First-principles data

wurtzite CaO with 2 Be on Ca sites in a 16-formula-unit supercell (a single unstressed quasi-random cell) was studied in DFT-PBEsol (remark: not checked against measurements; the wurtzite cell's phonons weren't tested), where its total energy referenced to the rock-salt polymorph equals 133.1 meV per formula unit.